{"compound": "NaAgF6", "space_group": "R-3", "method": "PBEsol", "computed widest gap near the Fermi level [eV]": 1.701, "computed gap between filled and empty levels [eV]": 1.701}